Simulation summary

VSb2 on AlN(0001) by DFT (r2SCAN) => specific interface energy γi 2.03 J m⁻²